1. BaPt2 in P6/mmm: PBE shear modulus G 32.1 GPa, Young's modulus of elasticity 85 GPa
2. Co₂Cs₂O₅ in R32: r2SCAN+U net spin moment 0.00 μB per atom
3. CuHgSeCl in Pbam: PBE net spin moment 0.00 μB per atom
4. Mn₂Cu₃O₄F₂ in C2/m: r²SCAN highest magnetic moment on any atom 2.93 μB, saturation magnetization 0.00 T, energy of the lowest non-ferromagnetic order relative to the ferromagnetic state -15 meV per magnetic atom
5. BeSr₃O₄ in P-43m: HSE06 calculated direct band gap 1.98 eV
6. Fe3CrO6 in R-3, transition: Curie: r2SCAN+U fit to orders, mean field mean-field TC from exchange constants fitted to the energies of magnetic configurations 868 K
7. Zn₂HgCl₆ in C222: r2SCAN+rVV10 D_calc 3.95 g/cm3, cohesive energy of the solid 2.53 eV/atom
8. KTcO₅P in P4₁22: r²SCAN net spin moment 0.00 μB per atom